Calculated properties

c-silicon, selenium–hydrogen defect pair (Se_Si–H_i), charge 0, spin 1/2, about C3v symmetry, nucleus: Si with 4 Si at 2.35 to 2.36 Å, 3.76 Å from the atom with the most spin, mean of 6 alike by DFT-HSE06 (remark: the cell is far too small for this state) → net spin on the atom (in its Voronoi cell) 0.014 electrons, net s spin on the atom (in its PAW sphere) 0.002 electrons, net p spin on the atom (in its PAW sphere) 0.002 electrons, net d spin on the atom (in its PAW sphere) 0.001 electrons
W2C (ditungsten carbide) (P-31m), vacancy-mediated migration of lithium, on W's site, paired with a vacancy of W by RPBE on r2SCAN geometries (remark: not checked against measurements; activation energies built on it missed their lab check) → migration barrier (along [001]) 3.15 eV, upper bound on the migration barrier (in all three dimensions) 3.18 eV, top of the highest hop in which the guest moves (above the lowest guest-vacancy pair) 1.17 eV
reaction Rh(Cp)* → Rh(cyclo[CCHCHCHCH])* + H* on Al/Rh-terminated RhAl(110) precovered with 4.9 AlCl per nm², 1.01 nm² cell by harmonic transition-state theory on r2SCAN+rVV10//rev-vdW-DF2 (remark: the same calculation in rev-vdW-DF2 missed its lab check on clean surfaces' barriers; an adsorbed state may be short-lived) → log10 of the forward rate constant in s⁻¹ (200 °C) -3.1, log10 of the forward rate constant in s⁻¹ (300 °C) -0.3, log10 of the forward rate constant in s⁻¹ (400 °C) 1.7, log10 of the backward rate constant in s⁻¹ (300 °C, per site at unit coverages) 5.2
rutile titanium dioxide, molybdenum incorporated on the titanium sublattice (Mo_Ti), charge +2 by DFT-r2SCAN (remark: such values missed their lab check) → initial-state O 1s binding-energy shift from the perfect crystal (one atom 3.6 Å from the defect's centre, the lower in value of 2 sorts there) -0.07 eV, initial-state O 1s binding-energy shift from the perfect crystal (mean over 2 atoms 3.6 Å from the defect's centre, the higher in value of 2 sorts there) 0.00 eV, initial-state O 1s binding-energy shift from the perfect crystal (mean over 2 atoms 4.6 Å from the defect's centre) 0.13 eV
alpha-cristobalite SiO2 (101) surface carrying 4.9 × 10¹⁴ single silanols/cm², loss peak (mostly the antisymmetric deformation of CH3 bonded to O) in the infrared difference spectrum (after less before, reacting groups only, field normal to the surface, 20 cm-1 line width) of the step O-Hf(OMe)3* + H2O → O-Hf(OH)(OMe)2* + MeOH (earlier: Hf(OMe)4 monomer binds at O-H and loses OMe as MeOH), 1.6 nm² cell by r2SCAN+rVV10 (remark: such values missed their lab check in r2SCAN+rVV10; the product may have lower forms) → harmonic wavenumber 1486 cm-1
the reaction SiHCl2* → SiCl2* + H* on Si-terminated HfSi(210) (axes b < c < a) by RPBE//rev-vdW-DF2 (remark: not checked against measurements) → reaction energy (each species adsorbed separately) 0.31 eV
zincblende SiGe (F-43m), tin–vacancy defect pair (Sn_Ge–V_Si), an ordered alloy, charge 0, spin 1, about C3v symmetry, nucleus: Si with 4 Ge at 2.40 Å, 6.09 Å from the atom with the most spin, mean of 6 alike by DD-PBE0 on HSE06 geometries (remark: the ground state is unsure; probably depends on the cell's size; the isotropic part lacks core polarization) → isotropic ²⁹Si hyperfine coupling a -2.48 MHz, axial ²⁹Si hyperfine coupling b (A∥ = a + 2b) -0.92 MHz
metathesis reaction WBr5 + Al(C2H5)3 → W(C2H5)Br4 + Al(C2H5)2Br in the gas phase by PBE0-D3(BJ)//ωB97X-D3(BJ) (remark: not checked against measurements; strong spin-orbit coupling is left out) → reaction enthalpy at 298 K -92.6 kJ/mol
vapor-phase conversion of IrH(CO)3 into IrH(C2H5)I(CO)3 via CH3CH2I oxidative addition by PW6B95-D3(BJ)//ωB97X-D3(BJ) (remark: the same calculation in ωB97M-V missed its lab check on transition metals' reaction enthalpies) → reaction enthalpy at 298 K -99.9 kJ/mol
alpha-Al2O3 (R-3c), Sn on Al's site, net spin 1 μB at charge 0 and 0 μB at charge -1 by DD-r2SCAN (remark: one charge is never the lowest (negative U)) → mass-weighted displacement ΔQ between the charge states (0/-1) 2.35 amu^½ Å, largest displacement of an atom between the charge states (0/-1) 0.17 Å
wurtzite aluminum nitride, calcium–calcium defect pair (Ca_Al–Ca_Al), charge +1, spin 3/2, about C1 symmetry, nucleus: N with 2 Al at 1.85 to 1.86 Å and 2 Ca at 2.22 to 2.28 Å, with the most spin by PBEsol on HSE06 geometries (remark: the ground state is unsure) → isotropic ¹⁴N hyperfine coupling a 3.76 MHz, axial ¹⁴N hyperfine coupling b (A∥ = a + 2b) 8.77 MHz, quadrupole coupling eQVzz/h of ¹⁴N 4.34 MHz, net spin on the atom (in its Voronoi cell) 0.614 electrons
a-InGaO (In:Ga = 1:2), In atom (bonded to 6 O; 3.68 Å from the defect) at an O vacancy holding one H (charge -1; as H on metal; the missing O was bonded to 3 Ga; nearest metals Ga at 1.6 Å, In at 2.2 Å, Ga at 2.3 Å, Ga at 2.9 Å and Ga at 3.4 Å) by DFT-r2SCAN (remark: such values missed their lab check, which had only other elements; a learned potential made the glass; metals trap two of the electrons, and in HSE06 such forms are almost never as stable as charge +1; the sign means little, as η is near 1) → quadrupole coupling C_Q of ¹¹⁵In 75 MHz, field-gradient asymmetry η 0.95
reactant complex (RC) of the protolysis W(CH3O)2Br3(g) + CH3OH(g) → W(CH3O)3Br2(g) + HBr(g), doublet by r2SCAN-D4//ωB97X-D3(BJ) (remark: not checked against measurements; strong spin-orbit coupling is left out) → enthalpy at 298 K relative to the separated reactants -95.0 kJ/mol
rutile tin dioxide (P4_2/mnm), indium–niobium defect pair (In_Sn–Nb_Sn), charge +1, spin 1/2, about Cs symmetry, nucleus: In with 6 O at 2.09 to 2.28 Å, part of the defect, 2.28 Å from the atom with the most spin by DFT-HSE06 (remark: the isotropic part lacks core polarization) → principal ¹¹⁵In hyperfine value (smallest in size) -44.2 MHz, principal ¹¹⁵In hyperfine value (middle in size) -46.0 MHz, principal ¹¹⁵In hyperfine value (largest in size) -50.7 MHz
4H-SiC (P63mc) with Mg on 1.56% of the C sites (7.6×10²⁰ cm⁻³), periodic array of neutral dopants, site beside 4 Si (hexagonal), at the undoped r2SCAN lattice, site symmetry m, no spin-orbit coupling by LAK on r2SCAN geometries (remark: not checked against measurements; another form is close in energy, and other methods may prefer it; other states lie between the host-like edges) → calculated change in the band gap on doping (between the host-like band edges) 0.170 eV
CH3OH adsorbed on Ru(0001) precovered with 1.3 hfac per nm², 1.59 nm² cell, hfac: hexafluoroacetylacetonate by r2SCAN+rVV10//rev-vdW-DF2 (remark: the same calculation in rev-vdW-DF2 missed its lab check on clean surfaces) → adsorption energy (negative if bound) -1.34 eV
gaseous Hf(NMe2)2, name: bis(dimethylamido)hafnium by binary-encounter-Bethe (BEB) theory on G0W0 levels//ωB97X-D3(BJ) (remark: not checked against measurements) → total electron-impact ionization cross section at 50 eV 23.4 Å², total electron-impact ionization cross section at 70 eV 24.0 Å², total electron-impact ionization cross section at 100 eV 22.8 Å², total electron-impact ionization cross section at 200 eV 17.7 Å², total electron-impact ionization cross section at 500 eV 10.2 Å², total electron-impact ionization cross section at 1000 eV 6.15 Å²
polar orthorhombic (Pca21) HfO2 with Y on 6.25% of the cation sites and Mo on 3.12% of the cation sites, stress-free, one quasi-random Hf29Y2MoO64 cell by DFT (LDA) (remark: not checked against measurements) → Hill bulk modulus 228 GPa, Hill shear modulus 114 GPa
parallel heterobilayer of MgCl2 on HfS2 with AbC BcA stacking, sites lettered from the bottom, anions in capitals, strained to a common lattice by r2SCAN+rVV10 (remark: not checked against measurements) → energy relative to AbC AbC stacking 6.40 meV per unit cell, interlayer spacing between the facing atomic planes 3.162 Å, electrostatic potential step (vacuum above minus below) 56.9 mV, interlayer shear mode of rigid layers 15.6 cm-1, interlayer breathing mode of rigid layers 37.3 cm-1, electron transfer from the lower layer to the upper -1.47 ×10¹² cm⁻²
a-InZnO (In:Zn = 1:3), O atom (bonded to 4 Zn at 1.89 to 2.03 Å), defect-free, quenched sample 5 by DFT-r2SCAN (remark: such values missed their lab check; a learned potential made the glass) → quadrupole coupling C_Q of ¹⁷O 2.30 MHz, field-gradient asymmetry η 0.42
the reaction H2O* → OH* + H* on Mo(110) precovered with 3.6 PF3 per nm², 1.12 nm² cell by harmonic transition-state theory on RPBE//rev-vdW-DF2 (remark: any barrier to entering the layer is left out) → log10 of the reaction probability per collision from the gas (300 °C, if the layer doesn't block it) -0.6
V_N–H pair near the Si3N4/Al0.25Ga0.75N heterointerface on the polar faces, 1.2 Å into the amorphous Si3N4 from interface 1, the metal face, (0001), of Al0.25Ga0.75N against Si3N4 by DFT-r2SCAN (remark: one site in one model; one charge is only metastable; the glass itself may hold the carrier; the passivant doesn't stay bonded at the defect; its depth differs with its charge; the same calculation in HSE06 missed its lab check) → transition level above valence band of Al0.25Ga0.75N (+4/+3) 0.16 eV, transition level above valence band of Al0.25Ga0.75N (+4/+2) 0.02 eV, transition level above valence band of Al0.25Ga0.75N (+3/+2) -0.11 eV
Co_Si substitution at the CSL Σ5 (210)[001] symmetric tilt boundary in CaF2-structured NiSi2, one solute atom per 1.30 nm² by DFT-r2SCAN (remark: not checked against measurements; the fracture surfaces are metastable; the cut leaves faces that lie above the crystal's plain ones) → Rice-Wang change in the work of separation per solute atom (negative if embrittling) (solute at its most stable site on either fracture surface) 0.47 eV, change in the work of separation per area (solute at its most stable site on either fracture surface) 0.06 J/m², free-surface segregation energy from a substitutional site in bulk NiSi2 (negative if bound) (solute at its most stable site on either fracture surface) 0.02 eV
dangling bond on Si bonded to two C and one O, near the interface between SiO2 and the underlying 3C-SiC(001), 0.8 Å into the 3C-SiC from interface 1, total charge 0, reaction: Si• + H2 → Si-H + H by LC-ωPBE (remark: one path at one site in one model; may include a change elsewhere in the stack; the reactants have a lower arrangement; the same calculation in HSE06 missed its lab check) → forward barrier 0.69 eV
bare tetragonal SrTiO3(001), TiO2-ended, ordered monolayer of the carboxylic acid C19H38O2 (R-COOH → RCOO* + H*, R = octadecyl, H* on a surface anion) by optB88-vdW on rev-vdW-DF2 geometries (remark: this kind of calculation missed its lab check) → packing density with the lowest energy per molecule (out of 3.3 and 4.95) 3.30 molecules/nm²
clean (100) surface of germanium with p(2×2) ordering of buckled dimers, N atom (bonded to H, N and C) of intact adsorbed benzotriazole, coverage 0.78 per nm² by r2SCAN ΔSCF on r2SCAN+rVV10 geometries (remark: not checked against measurements) → initial-state part of the N 1s shift (relative to N bonded to H, C and N in gaseous benzotriazole) 1.69 eV
excess Ga atom in non-crystalline Ga2O3, mean over cells' lowest sites by PBEsol on r2SCAN geometries (remark: not checked against measurements; a learned potential made the glass; charge or spin leaves the guest in some cells; a charge between them is left out, as it didn't stay on the guest) → transition level above valence band (+3/+1) 1.54 eV
a shorted capacitor of polar (Pca21) Hf0.5Zr0.5O2 (001) between W(110) electrodes, 8 cation planes thick, ordered alloy, bcc W strained to fit the film, abrupt single-domain model, polarization counted from cubic fluorite, with Pt in place of the metal of the electrode's first plane at its top interface by LDA on r2SCAN+rVV10 geometries (remark: not checked against measurements; an electrode reconstructed; such voltages were far off in lab checks, mostly with the wrong sign) → built-in voltage (top electron barrier minus bottom, at zero displacement field) 0.67 V
RuCl2(CO)3 adsorbed on Ru/Si-terminated CsCl-type RuSi(110) precovered with 5.1 Cl per nm², 0.97 nm² cell by rev-vdW-DF2 (remark: the surface itself rearranges; an adsorbed state may be short-lived) → shortest bond from adsorbate Ru to surface Si 2.50 Å, shortest bond from adsorbate Ru to surface Ru 2.93 Å, shortest bond from adsorbate C to surface Ru 2.15 Å, shortest bond from adsorbate Cl to surface Ru 2.53 Å, longest Ru-C bond length within the adsorbate 2.01 Å, longest C-O bond length within the adsorbate 1.18 Å
WSi2 (I4/mmm), Sb on Si's site by DFT-r2SCAN (remark: not checked against measurements; may not be converged with the cell's size) → solution energy (against bulk Sb and bulk Si) 2.76 eV
silicon-rich hydrogenated amorphous silicon nitride (SiN:H) with 13% H (modelled as Si52N56H16), reaction Si-Si + NH3 → Si-NH2 + H-Si of one molecule with one Si-Si bond, at one 2.37 Å bond picked for a low product, with the attacked Si bonded to 3 N and 1 Si, and the leaving Si to 3 N and 1 Si at angles of 98°, 98° and 117° to the bond by rev-vdW-DF2 on r2SCAN+rVV10 geometries (remark: barely checked against measurements; the glass is a bond-switching model; other bonds change too; probably about 0.2 eV too low, to judge by coupled cluster on molecules) → transition-state energy (relative to the free gas and the empty glass) 3.07 eV
otherwise bare InAs(110), reaction Al(CH3)2* → AlCH3* + CH3* (decomposition of an adsorbed fragment; the group's CH3 moves to a surface In atom that is bonded to its site, and its Al atom bonds to a surface As atom that is two bonds from its site) at two bonded surface atoms (In-CH3 and As-Al(CH3)2), 1.57 nm² cell by r2SCAN+rVV10 (remark: this method missed its lab check on barriers; the surface rearranged as it relaxed) → activation barrier (from the start of the path) 0.88 eV, reverse barrier 0.33 eV